HSE06 on r2SCAN geometries predicts that an O atom (bonded to 3 Ga; 3.04 Å from the defect) at an O vacancy holding two H (charge 0; as two H on metals; the missing O was bonded to 3 Zn; nearest metals Zn at 1.6 Å, Zn at 2.1 Å, Zn at 2.3 Å, Zn at 3.1 Å and In at 3.7 Å) in amorphous InGaZnO4 (cooled at 270 K/ps) (remark: such values missed their lab check; a learned potential made the glass) has a NQCC C_Q for ¹⁷O of 5.40 MHz.
HISS predicts that a complex of a H interstitial defect and B at the Si position (H_i–B_Si) in α-quartz SiO2 [P3221, No. 154] (M_tot = 1 μ_B at q = +1, M_tot = 0 μ_B at q = 0) (remark: one vibration describes it poorly; such values missed their lab check) has a ħω_eff, charge state q = +1, along the +1/0 configuration coordinate of 42 meV, a Huang–Rhys S of the final charge state 0 after a vertical transition at the geometry of charge state +1 of 60, a ħω_eff, charge state q = 0, along the +1/0 configuration coordinate of 33 meV and a full width at half maximum of the emission band at 0 K for electron capture at charge +1 of 0.63 eV.